We ran DFT-r2SCAN on ZrPd6Si4 (space group P-6m2) and found that its permittivity at 633 nm (ε1) is 3.7 and its permittivity at 633 nm (ε2) is 18.

We ran DFT-r2SCAN on Ca2LaIr (space group Pnma) and found that its permittivity at 633 nm (ε1) is -2.1 and its permittivity at 633 nm (ε2) is 14.